DFT results

Task: estimate the HISS result for an O vacancy near the interface of amorphous Al2O3 on β-Ga2O3(-201) (2.6 Å into the amorphous Al2O3 from interface 2, at a site bonded to 3 Al) (remark: one site in one model; a metastable level in HSE06; the same calculation in HSE06 missed its lab check).
Answer: (+1/0) charge transition level above the VBM of β-Ga2O3 4.20 eV